Calculated properties

boron at the (101̄1)[12̄10] symmetric tilt grain boundary in hcp ruthenium, solute at its minimum-energy site, area per solute 0.66 nm² | r2SCAN meta-GGA | nearest Ru neighbor distance of the B solute 2.02 Å | Bader charge of solute B -0.09 e | Voronoi cell volume of the B solute 9.0 Å3